Computed values

DFT-LDA gives the (100) surface of TiNbO4 [Cmmm] (13.4 Å film) (remark: doubtful: it includes the strain energy of another functional's geometry) a surface energy γ of 1.00 J/m2.

r2SCAN meta-GGA predicts that a (001)-oriented NiAsSe surface [P213] (5.9 Å thick layer) (remark: doubtful: it includes the strain energy of another functional's geometry) has a surface energy γ of 0.58 J/m2.

PBEsol+D3 gives a (001)-oriented InGaAlN3 surface [P21] (9.8 Å thick layer) (remark: doubtful: it includes the strain energy of another functional's geometry) a surface energy γ of 2.34 J/m2.

PET-MAD-S 1.6 (machine-learned potential) gives a (010)-oriented WSiGe surface [Pmmn] (16.1 Å thick layer) a surface energy γ of 1.65 J/m2.

DFT (PBEsol) predicts that a (110)-oriented Sc3In2N5 surface [I4/mmm] (9.1 Å thick layer) has a surface energy γ of 1.08 J/m2.

RPBE gives a (100)-oriented Li2Bi2Se3S surface [Imm2] (5.6 Å thick layer) (remark: doubtful: it includes the strain energy of another functional's geometry) a surface energy γ of 0.04 J/m2.

PBE+D3 predicts that a (11-20)-oriented Sr2CaF6 surface [P-3m1] (5.9 Å thick layer) has a surface energy γ of 0.84 J/m2.

DFT (PBE) gives the (110) surface of PdNiGaAl [P4mm] (4.2 Å film) (remark: doubtful: it includes the strain energy of another functional's geometry) a surface energy γ of 1.26 J/m2.

DFT (PBEsol) gives a (11-20)-oriented InGaN2 surface [P3m1] (8.4 Å thick layer) a surface energy γ of 1.38 J/m2.

EAM (force field) gives a (11-20)-oriented CoAg surface [P-6m2] (9.3 Å thick layer) a surface energy γ of 1.23 J/m2.

SevenNet-0 (machine-learned potential) gives a (110)-oriented Mn2CoAu surface [P4/mmm] (4.2 Å thick layer) (remark: not the ground state) a surface energy γ of 1.16 J/m2.

r2SCAN meta-GGA gives the (110) surface of NaNO2 [Imm2] (5.9 Å film) a surface energy γ of 0.17 J/m2.

DFT (PBE) predicts that a (010)-oriented Hg2ZnTe3 surface [Imm2] (20.6 Å thick layer) has a surface energy γ of 0.11 J/m2.

r²SCAN+rVV10 gives a (001)-oriented B20 ReSi surface (4.8 Å thick layer) (remark: doubtful: it includes the strain energy of another functional's geometry) a surface energy γ of 2.31 J/m2.

PET-OMAD-S (machine-learned potential) predicts that the (110) surface of galena (PbS) [Fm-3m] (18.8 Å film) has a surface energy γ of 0.47 J/m2.

PW91 gives a (010)-oriented GaAlSb2 surface [Cm] (11.2 Å thick layer) (remark: doubtful: it includes the strain energy of another functional's geometry) a surface energy γ of 0.30 J/m2.

MACE-MPA-0 (machine-learned potential) gives a (100)-oriented CoPtGeSi surface [Pmn21] (3.5 Å thick layer) a surface energy γ of 1.18 J/m2.

DFT-LDA gives a (100)-oriented Pd2SnGe surface [Pmn21] (5.4 Å thick layer) a surface energy γ of 1.33 J/m2.

vdW-DF-C09 predicts that the (100) surface of PtNiGe [Pmmn] (5.6 Å film) (remark: doubtful: it includes the strain energy of another functional's geometry) has a surface energy γ of 1.82 J/m2.

PW91 gives a (11-20)-oriented InGaTe2 surface [R-3m] (6.3 Å thick layer) a surface energy γ of 0.33 J/m2.

MACE-MPA-0 (machine-learned potential) gives a (010)-oriented wolframite-type MgWO4 surface (5.8 Å thick layer) a surface energy γ of 0.63 J/m2.

DFT (PBEsol) gives the (100) surface of TaMnSi4 [C2/m] (15.6 Å film) (remark: doubtful: it includes the strain energy of another functional's geometry) a surface energy γ of 1.81 J/m2.

r2SCAN meta-GGA gives the (100) surface of Cd2SeTe [Pmn21] (8.9 Å film) a surface energy γ of 0.25 J/m2.

rSCAN predicts that a (11-20)-oriented CdZnSe2 surface [R3m] (6.3 Å thick layer) (remark: doubtful: it includes the strain energy of another functional's geometry) has a surface energy γ of 0.38 J/m2.

When Cu (Fm-3m) is measured, the mean surface energy is 1.78 J/m². DFT (PBE) gives a (311)-oriented face-centered cubic Cu surface (8.5 Å thick layer) (remark: doubtful: it includes the strain energy of another functional's geometry) a surface energy γ of 1.94 J/m2.

DFT (PBEsol) predicts that a (001)-oriented E-phase TiNiSi surface (7.0 Å thick layer) has a surface energy γ of 2.89 J/m2.

Measurements on MgO (Fm-3m) find a mean surface energy of 1 J/m² (298 K). LAK predicts that a (110)-oriented MgO surface [Fm-3m] (4.5 Å thick layer) (remark: doubtful: it includes the strain energy of another functional's geometry) has a surface energy γ of 2.58 J/m2.

PET-OMat-S (machine-learned potential) predicts that a (001)-oriented FeTi2S4 surface [C2/m] (15.0 Å thick layer) has a surface energy γ of 1.51 J/m2.

DFT (PBEsol) gives a (11-20)-oriented CdZnS2 surface [P3m1] (7.9 Å thick layer) a surface energy γ of 0.36 J/m2.

DFT (PBE) gives the (11-20) surface of In2CO [R3m] (3.7 Å film) a surface energy γ of 0.74 J/m2.

PET-OMat-S (machine-learned potential) gives a (100)-oriented TaNbP2 surface [Imm2] (8.3 Å thick layer) a surface energy γ of 2.60 J/m2.

r2SCAN meta-GGA predicts that a (100)-oriented AlSb surface [I-4m2] (10.9 Å thick layer) (remark: doubtful: it includes the strain energy of another functional's geometry) has a surface energy γ of 0.48 J/m2.